Computed values

initially bare Si0.5Ge0.5(100)-p(2×2) with buckled dimers after adsorption of 4.9 H per nm², removal of one surface atom as GeH(g), surface unit cell of 1.23 nm²
functional: RPBE//r²SCAN+rVV10
remark: not checked against measurements; an upper bound; one random arrangement of the alloy
removal energy at the easiest site found, with any ligands taken from the surface: 4.87 eV

Si(111) slab with Cl surface coverage of 1.3 atoms per square nanometre, built from the bare (2×2) surface with adatoms and rest atoms, removal of one surface atom as SiCl(g), surface unit cell of 1.53 nm²
functional: RPBE//r²SCAN+rVV10
remark: not checked against measurements; an upper bound
removal energy at the easiest site found, with any ligands taken from the surface: 4.79 eV

hydroxylated α-Al2O3(1-102), with 4.1 terminal OH and 4.1 bridging OH per nm², after adsorbing 0.8 HF per nm², removal of one surface atom as H2O(g), surface unit cell of 1.22 nm²
functional: HSE06//r²SCAN+rVV10
remark: not checked against measurements; an upper bound; the starting surface has a lower form
removal energy at the easiest site found, with any ligands taken from the surface: 1.54 eV

initially bare 4H-SiC(11-20), after adsorbing 3.7 F per nm², removal of one surface atom as SiF(g), 1.07 nm² cell
functional: r²SCAN+rVV10
remark: not checked against measurements; an upper bound
removal energy at the easiest site found, with any ligands taken from the surface: 5.88 eV

reconstructed SrO-terminated tetragonal SrTiO3(001) after hydroxylation, with bridging OH on two Sr and lattice OH, in which 3.3 OH per nm² have been replaced by F, removal of one surface atom as SrF2(g), surface unit cell of 1.21 nm²
functional: RPBE//r²SCAN+rVV10
remark: not checked against measurements; an upper bound
removal energy at the easiest site found, with any ligands taken from the surface: 2.96 eV

initially bare cubic TaN(100), after replacing 5.2 N per nm² by 2 O each, removal of one surface atom as NO(g), 0.77 nm² cell
functional: RPBE//r²SCAN+rVV10
remark: not checked against measurements; a rebuilt layer, which a real surface needn't reach; an upper bound; r2SCAN+rVV10's magnetism here may be an artefact; the slab may be too thin; the starting surface has a lower form
removal energy at the easiest site found, with any ligands taken from the surface: 7.21 eV

Br/Ru(10-10) with 2.2 Br atoms nm⁻² adsorbed on the originally clean surface, removal of one surface atom as Ru(g), surface unit cell of 0.92 nm²
functional: rev-vdW-DF2//r²SCAN+rVV10
remark: not checked against measurements; an upper bound; its electronic state is in doubt; r2SCAN+rVV10's magnetism here may be an artefact
removal energy at the easiest site found, with any ligands taken from the surface: 8.35 eV

Ge(100)-(2×1) whose dimer atoms each bear one Cl, after 18.8 O per nm² have adsorbed, removal of one surface atom as GeCl(g), surface unit cell of 1.28 nm²
functional: rev-vdW-DF2//r²SCAN+rVV10
remark: not checked against measurements; a rebuilt layer, which a real surface needn't reach; an upper bound
removal energy at the easiest site found, with any ligands taken from the surface: 3.06 eV

F/Rh(100) with 0.9 F atoms nm⁻² adsorbed on the originally clean surface, removal of one surface atom as Rh(g), surface unit cell of 1.15 nm²
functional: rev-vdW-DF2//r²SCAN+rVV10
remark: not checked against measurements; an upper bound
removal energy at the easiest site found, with any ligands taken from the surface: 6.67 eV

clean ZrN(100) surface after uptake of 1.2 F atoms/nm², removal of one surface atom as ZrF(g), surface unit cell of 0.84 nm²
functional: rev-vdW-DF2//r²SCAN+rVV10
remark: not checked against measurements; an upper bound
removal energy at the easiest site found, with any ligands taken from the surface: 8.66 eV

F-covered AlN(0001) having three F atoms for each four uppermost Al, at an adsorbed HF coverage of 4.0 nm⁻², removal of one surface atom as AlF3(g), surface unit cell of 1.00 nm²
functional: HSE06//r²SCAN+rVV10
remark: not checked against measurements; a rebuilt layer, which a real surface needn't reach; an upper bound; the polar slab has an unscreened field
removal energy at the easiest site found, with any ligands taken from the surface: 3.15 eV

Cl/Ir(100) with 3.4 Cl atoms nm⁻² adsorbed on the originally clean surface, removal of one surface atom as IrCl3(g), surface unit cell of 1.18 nm²
functional: r²SCAN+rVV10
remark: not checked against measurements; an upper bound
removal energy at the easiest site found, with any ligands taken from the surface: 8.17 eV

diamond(111), with one H on each top C atom, after adsorbing 18.3 O per nm², removal of one surface atom as CO(g), surface unit cell of 0.88 nm²
functional: HSE06//r²SCAN+rVV10
remark: not checked against measurements; an upper bound
removal energy at the easiest site found, with any ligands taken from the surface: 6.10 eV

rearranged surface-fluorinated m-HfO2(-111) slab bearing F, with HF adsorbed at an areal density of 4.6 nm⁻², removal of one surface atom as HfF4(g), surface unit cell of 1.31 nm²
functional: r²SCAN+rVV10
remark: not checked against measurements; a rebuilt layer, which a real surface needn't reach; an upper bound
removal energy at the easiest site found, with any ligands taken from the surface: 2.14 eV

clean In0.5Ga0.5As(110) surface after uptake of 4.1 Cl atoms/nm², removal of one surface atom as GaCl3(g), surface unit cell of 1.46 nm²
functional: RPBE//r²SCAN+rVV10
remark: not checked against measurements; a rebuilt layer, which a real surface needn't reach; an upper bound; the alloy is an ordered stand-in
removal energy at the easiest site found, with any ligands taken from the surface: 0.99 eV

amorphous Si2N2O with 1.7 NH2, 3.4 OH and 3.4 NH per nm², after adsorbing 3.4 HF per nm², removal of one surface atom as NH3(g), surface unit cell of 1.18 nm²
functional: rev-vdW-DF2//r²SCAN+rVV10
remark: not checked against measurements; a rebuilt layer, which a real surface needn't reach; an upper bound; one patch of a glass that a learned potential made; the starting surface has a lower form
removal energy at the easiest site found, with any ligands taken from the surface: 0.57 eV

reorganized amorphous Ta2O5 surface with OH termination after HCl adsorption to a coverage of 6.3 nm⁻², removal of one surface atom as H2O(g), surface unit cell of 1.27 nm²
functional: HSE06//r²SCAN+rVV10
remark: not checked against measurements; a rebuilt layer, which a real surface needn't reach; an upper bound; one patch of a glass that a learned potential made; the starting surface has a lower form
removal energy at the easiest site found, with any ligands taken from the surface: 0.53 eV

restructured α-cristobalite-phase SiO2(101) with NH2 present, after adsorbing 4.9 HF per square nanometre, removal of one surface atom as H2O(g), surface unit cell of 1.63 nm²
functional: RPBE//r²SCAN+rVV10
remark: not checked against measurements; an upper bound; the surface is metastable, as it has a lower form
removal energy at the easiest site found, with any ligands taken from the surface: 3.73 eV

GaN (10-10) slab with every top Ga bonded to one F and every top N to one H, after 6.1 N/nm² were exchanged, each N for 3 F, removal of one surface atom as GaF3(g), surface unit cell of 0.99 nm²
functional: HSE06//r²SCAN+rVV10
remark: not checked against measurements; an upper bound
removal energy at the easiest site found, with any ligands taken from the surface: 1.88 eV

F/Ag(100) with 3.0 F atoms nm⁻² adsorbed on the originally clean surface, removal of one surface atom as Ag(g), surface unit cell of 1.33 nm²
functional: RPBE//r²SCAN+rVV10
remark: not checked against measurements; an upper bound
removal energy at the easiest site found, with any ligands taken from the surface: 2.09 eV

initially bare Pd(111), after adsorbing 7.6 Cl per nm², removal of one surface atom as Pd(g), 0.79 nm² cell
functional: rev-vdW-DF2//r²SCAN+rVV10
remark: not checked against measurements; an upper bound; its electronic state is in doubt; r2SCAN+rVV10's magnetism here may be an artefact
removal energy at the easiest site found, with any ligands taken from the surface: 4.36 eV

N/W(110) with 4.7 N atoms nm⁻² adsorbed on the originally clean surface, removal of one surface atom as W(g), surface unit cell of 0.85 nm²
functional: r²SCAN+rVV10
remark: not checked against measurements; an upper bound
removal energy at the easiest site found, with any ligands taken from the surface: 9.56 eV

surface formed by adsorbing HBr on bare Cu2O(111) at an areal density of 0.8 nm⁻², removal of one surface atom as CuBr(g), surface unit cell of 1.24 nm²
functional: rev-vdW-DF2//r²SCAN+rVV10
remark: not checked against measurements; a rebuilt layer, which a real surface needn't reach; an upper bound; its electronic state is in doubt
removal energy at the easiest site found, with any ligands taken from the surface: 3.14 eV

clean InP(110) surface after uptake of 10.9 Br atoms/nm², removal of one surface atom as InBr2(g), surface unit cell of 1.47 nm²
functional: r²SCAN+rVV10
remark: not checked against measurements; a rebuilt layer, which a real surface needn't reach; an upper bound
removal energy at the easiest site found, with any ligands taken from the surface: 2.75 eV